Calculated properties

α-cristobalite SiO2(101) with single silanols (one OH per surface Si) at 4.9 per nm², reaction O-SiMe2(NMe2)* + H2O2 → O-SiMe(NMe2)(OMe)* + H2O (oxidant's insertion; following O-H* + SiMe2(NMe2)2 → O-SiMe2(NMe2)* + HNMe2; the grafted Si is bonded to one O of the surface), 1.63 nm² cell | r2SCAN+rVV10 | zero-point vibrational energy (ZPVE) correction to the adsorption energy of the reactant before it reacts 0.08 eV | zero-point energy correction to the reaction energy from the separated reactants to the separated products 0.03 eV
Si(111):H with one H per top Si, etch step (*Si)SiCl3 + Cl(g) → *Si• + SiCl4(g) (Cl• breaking the last Si-Si back bond), 1.15 nm² cell | r2SCAN+rVV10 (remark: without the halogen atom's spin-orbit coupling) | ΔZPE_ads (before reaction) 0.01 eV | zero-point energy correction to the reaction energy, from separated reactants to separated products 0.02 eV
H-covered 4H-SiC(0001) with bilayer steps, apart from the reacting sites, reaction AlCl3(g) → AlCl2* + Cl* (dissociative adsorption; AlCl2 goes to the C atom and Cl to the Si atom) at an atom of a step's edge and the lower terrace's nearest (bare C and bare Si), 2.62 nm² cell | r2SCAN+rVV10 | zero-point vibrational energy (ZPVE) correction to the adsorption energy of the reactant before it reacts 0.07 eV
H-covered AlN(0001) with a 2×2 N-adatom reconstruction, reaction NH2(g) + H* → NH3(g) (abstraction by a radical) at a surface N adatom, 1.00 nm² cell | r2SCAN+rVV10 (remark: the surface has already gained unpaired spins) | zero-point vibrational energy (ZPVE) correction to the adsorption energy of the reactant before it reacts 0.15 eV
β-Si3N4(0001) with 6.0 NH2 and 6.0 NH per nm², reaction N-SiH3* + N → N-SiH2* + NH (hydrogen abstraction by a radical; following N-H* + SiH3(NiPr2) → N-SiH3* + HNiPr2; the grafted Si is bonded to one NH of the surface), 1.50 nm² cell | r2SCAN+rVV10 (remark: no other adsorption site was searched) | ΔZPE of adsorption prior to reaction 0.01 eV
aminated monoclinic HfO2(001), with 3.8 bridging NH2 and 3.8 bridging OH per nm², reaction N-H* + HfCl4 → N-HfCl3* + HCl (first ligand exchange), 1.06 nm² cell | r2SCAN+rVV10 | zero-point vibrational energy (ZPVE) correction to the adsorption energy of the reactant before it reacts 0.03 eV
clean ruthenium (0001) surface, reaction Ta(NMe2)5 → Ta(NMe2)4* + NMe2* (dissociative adsorption), 1.01 nm² cell | r2SCAN+rVV10 | zero-point vibrational energy (ZPVE) correction to the adsorption energy of the reactant before it reacts -0.05 eV
fluorinated wz-ZnO(10-10), 11.9 F nm⁻², etch step *ZnF2 + HF(g) → *ZnF2-F + H (on 1 O) (HF splitting its H-F bond), 1.34 nm² cell | r2SCAN+rVV10 (remark: the surface is metastable, as it has a lower form) | ΔZPE_ads (before reaction) 0.08 eV | change in zero-point energy from the separated reactants to the product 0.07 eV
bare hexagonal La2O3(0001), reaction HfCl4 → HfCl3* + Cl* (dissociative adsorption), 1.20 nm² cell | r2SCAN+rVV10 | zero-point vibrational energy (ZPVE) correction to the adsorption energy of the reactant before it reacts 0.04 eV | zero-point correction to ΔE_rxn, from the separated reactants to the product 0.04 eV
bare GaAs(001)-c(4×4) (β structure), reaction Zn(CH3)2(g) → ZnCH3* + CH3* (dissociative adsorption) at the two atoms of one dimer (bare As and bare As), the dimer is the middle one of its block, 1.28 nm² cell | r2SCAN+rVV10 | zero-point vibrational energy (ZPVE) correction to the adsorption energy of the reactant before it reacts 0.03 eV
zinc-blende ZnS(110), with one H2S for each top Zn, a third of them split into SH and H, reaction S-H* + SiMe3(NMe2) → S-SiMe3* + HNMe2 (first ligand exchange), 1.22 nm² cell | r2SCAN+rVV10 (remark: the reference surface relaxed to a lower form) | zero-point vibrational energy (ZPVE) correction to the adsorption energy of the reactant before it reacts 0.01 eV | zero-point energy correction to the reaction energy from the separated reactants to the separated products 0.09 eV
hydroxylated MgO(111), with 13.1 bridging OH per nm², reaction OH* + CF3COOH → O2CCF3* + H2O (surface group's replacement), 0.91 nm² cell | r2SCAN+rVV10 | zero-point vibrational energy (ZPVE) correction to the adsorption energy of the reactant before it reacts 0.01 eV | zero-point energy correction to the reaction energy from the separated reactants to the separated products -0.11 eV